{"formula": "orthorhombic AuSn₄(010)/cubic TaN(100) interface, coincidence cell 2", "xc": "r2SCAN+rVV10", "work of separation [J/m²]": 1.38, "shortest distance across [Å]": 2.46, "contact potential [eV]": 1.13}
{"formula": "half-Heusler TaRuSb(110) on a cubic SrO(100) substrate", "xc": "r2SCAN+rVV10 with HSE06 band edges", "valence offset (film less substrate) [eV]": 3.17, "conduction offset (film less substrate) [eV]": -0.362}
{"formula": "Im-3m Ta(100) on I-42d AgGaTe2(101)", "xc": "r2SCAN+rVV10", "remark": "this method failed a lab check: work of separation", "work of separation [J/m²]": 2.67}
{"formula": "pyrite-type PtAs₂(110)/cubic ZrO₂(110) interface", "xc": "r2SCAN+rVV10", "work of separation [J/m²]": 0.978, "shortest distance across [Å]": 1.74, "interface dipole [eV]": 1.32}